Calculated properties

rVV10 run on C2H6N10S2 in No. 2, at p = 4.5 GPa (remark: without LO-TO splitting) finished: ω_max(Γ) = 3068 cm^-1